When a substitutional carbon impurity at the germanium site (C_Ge) in 2H-Si0.5Ge0.5 (sublattice concentration 1/24) is calculated with DFT-r2SCAN, the lattice parameter a is 3.865 Å, the unit cell dimension c is 6.393 Å, the mean dopant-site bond length (CN = 4) is 2.008 Å and the change in average atomic volume is -2.823 %.